Computed values

Pt2Ni3TiAl6 (Amm2, orthorhombic), [100] axis strained uniaxially by +1.5% | DFT (LDA) | theoretical band gap 0.00 eV
Y2Co4Si3P (P4mm, tetragonal), ferromagnetic (100) planes stacked antiferromagnetically | DFT-HSE06 | theoretical band gap 0.00 eV
Ni5FeCo4 (P4/mmm, tetragonal), lattice fixed to that of Mn5FeCo4 | WC | theoretical band gap 0.00 eV
ZnHg2Te3 (Cmc21) | OFR2 | theoretical band gap 0.00 eV
Na2ScInCl6 (R3), +0.75% uniaxial strain along [1-100] | HSEsol | theoretical band gap 3.65 eV
Pt2PbSn (Fdd2, orthorhombic) | DFT-HSE06 | theoretical band gap 0.00 eV
CaSb (P6_3/mmc, hexagonal), ε_biax = +1.5% in the (0001) plane | SG4 | theoretical band gap 0.00 eV
InGaAl4As4P2 (Cm, monoclinic), lattice fixed to that of InGaAl4Sb4P2 | DFT (LDA) | theoretical band gap 0.34 eV
Ti3V2N4 (C2/m, monoclinic) | DFT-HSE06 | theoretical band gap 0.00 eV
GaSH (Amm2, orthorhombic) | HSEsol | theoretical band gap 2.83 eV
V2Ti3Hf2N7 (R3m) | BEEF-vdW | theoretical band gap 0.00 eV
W3NbSe8 (P-6m2) | r2SCAN-L | theoretical band gap 0.00 eV
RbZn2I5 (C2, monoclinic) | HISS+SOC | theoretical band gap 4.15 eV
Gd2WO6 (I-42m, tetragonal) | DFT-r2SCAN | theoretical band gap 4.14 eV
C2H6Hg (P2_1/c, monoclinic), lattice fixed to that of C2H6Zn | DD-RSH-CAM | theoretical band gap 6.59 eV
Ba6Zn2HgIn3 (Immm, orthorhombic), shear strain of +2.25% between the [010] and [100] directions | DFT-HSE06 | theoretical band gap 0.00 eV
Be4Zn2Se5Te (P3m1, trigonal), ε_biax = +1% in the (0001) plane | PBEsol0 | theoretical band gap 3.47 eV
C6Br4O6Ru2 (C2/m, monoclinic) | HSE06+D3 | theoretical band gap 3.55 eV
C7H7BrN2S (P-1), at 2 GPa | DFT-r2SCAN | theoretical band gap 3.43 eV
C6H3I2NSe3 (P-1, triclinic) | r2SCAN+D3(BJ) | theoretical band gap 0.44 eV
SbNO2H6 (Cmmm, orthorhombic) | rev-vdW-DF2 | theoretical band gap 0.00 eV
ZrVNbSb (I4/mmm, tetragonal) | SOGGA | theoretical band gap 0.00 eV
CsLiTeBr4Cl2 (C2), at 2 GPa | sX-LDA | theoretical band gap 2.94 eV
Pt2Ni3Al5 (C2/m), -1.5% biaxial strain in the (001) plane | optB88-vdW | theoretical band gap 0.00 eV